Simulation summary

At the rev-vdW-DF2 level, HfRe2S3Se2Te [Cm] (remark: doubtful: the cell and its end members may not have kept one structure) shows a mixing enthalpy with respect to Cm Hf$_3$S$_3$Se$_2$Te and Cm Re$_3$S$_3$Se$_2$Te of -106.7 meV atom⁻¹.
According to r2SCAN+rVV10, a neutral nickel vacancy (V$_\text{Ni}$) in full-Heusler NbNi$_2$Sn (supercell of 32 atoms) has an electronic density of states near the Fermi level (within about 0.4 eV) of 0.599 states/eV per atom.
At the HSE06 level, a (100) film of TiMo2Al2 (about 10 Å thick (on the ordered crystal's own axes), with Pt for the outermost Al) shows an electronic density of states near the Fermi level (within about 0.2 eV) of 0.563 states/eV per atom.
At the PBEsol level, neutral nickel on the zinc site (Ni$_\text{Zn}$) (site 1 of 5) in tetragonal NiY$_2$Zn$_7$ [P$\bar{4}$m2] (supercell of 30 atoms) shows an electronic density of states near the Fermi level (within about 0.4 eV) of 0.600 states/eV per atom.